DFT results

1. Ta₂NbN₃ (tantalum niobium nitride) [Imm2], -0.75% strain applied along the [010] axis: PET-MAD-S 1.6 (machine-learned potential) atomic volume 11 Å3/atom
2. CaMgNH [I4₁md], +1.5% biaxial strain parallel to (100): GW (G0W0 from PBE) computed lowest direct bandgap 2.603 eV
3. ordered Mg₀.₅Zn₀.₅O [P3m1], -1.5% biaxial strain parallel to (0001): DFT (LDA) computed bandgap energy 1.8 eV; vs experiment: Mg0.5Zn0.5O (alloy): band gap 4.5 eV (film)
4. ordered Lu₂In₂Al₀.₅Ga₀.₅N₅ [Pm]: DFT (PBEsol) (remark: doubtful) computed lowest direct bandgap 1.373 eV
5. AuIn3 [C2/m]: RPBE+D3 (remark: doubtful: it includes the strain energy of another functional's geometry) E_form -0.1 eV/atom
6. BiNb₂AsS₄ [P3̄m1]: PET-OMat-S (machine-learned potential) elastic constant C44 13.08 GPa, ν (Hill average) 0.353, polycrystalline longitudinal elastic wave velocity v_l 4.694 km s⁻¹, polycrystalline shear wave velocity 2.238 km s⁻¹, elastic-constant Debye temperature T_D 272.2 K
7. ordered Ba₀.₅Sr₀.₅ZrO₃ [Fm3̄m]: SevenNet-l3i5 (machine-learned potential) atomic volume 15 Å3/atom
8. Au₇Cu intermetallic [C2/m], +3% biaxial strain parallel to (100): MACE-MPA-0 (machine-learned potential) energy relative to the unstrained structure 10.88 meV/atom, mean biaxial stress (tension positive) 3.054 GPa
9. InCr₂SbO₆ [R3]: DFT (r2SCAN) net magnetization 0.6 μB per atom
10. ZrZnP (zirconium zinc phosphide) [P6̄2m], +2.4% strain applied along the [0001] axis: PBE+rVV10L atomic volume 16 Å3/atom
11. ScBiO2Te [I4mm], -3% biaxial strain in the (110) plane: DFT (PBE) computed bandgap energy 0.9 eV
12. Cr₂Fe₂C (chromium iron carbide) [P4/mmm], -2% strain applied along the [001] axis: MACE-MPA-0 (machine-learned potential) energy relative to the unstrained structure 5.046 meV/atom, longitudinal stress in uniaxial tension (+) or compression (−) -7.743 GPa
13. RuCo₂Si₆ (ruthenium cobalt silicide) [Immm]: PW91 DOS within ~0.2 eV of E_F 0.488 states/eV per atom
14. Cs₂BiAsO₄ [C2]: DFT (PBE) density 5.168 g/cm^3, average distance from each atom to its closest neighbor 2.223 Å, lattice parameter a 8.189 Å, lattice parameter b 9.839 Å, lattice constant c 5.761 Å, β angle of the conventional unit cell 121.8 deg
15. L10 NiFe, +3% [001] uniaxial strain, lateral dimensions fixed: DFT (PBEsol) lowest zone-center optical phonon frequency (negative if imaginary) 195.2 cm-1
16. Si₈C₃Ge₅ [Pm]: PET-OMat-S (machine-learned potential) (remark: without LO-TO splitting) maximum zone-center phonon frequency (no LO-TO splitting) 743 cm-1